{"compound": "(0001)-oriented wurtzite-phase ZnO, surface-hydroxylated to 5.6 bridging OH groups/nm²", "system": "surface Zn atom (bonded to 4 O; 1.3 Å below the adsorbate-free surface's top heavy atom; one of 2 alike) beside the adsorbed product of the step O-SnMe3* + H2O → O-SnMe2(OH)* + CH4 (earlier: SnMe4 binds at O-H and loses Me as CH4), surface coverage 0.92 nm⁻²", "method": "HSE06 ΔSCF on r2SCAN+rVV10 geometries", "remark": "its lab check passed, but had no case like this; the slab has an unscreened polarization field; the slab's own field lowers the top's lines by roughly 0.2 eV against the substrate's; the product may have lower forms", "core-level Zn 2p3/2 binding-energy shift (relative to the substrate's own line) [eV]": 0.49}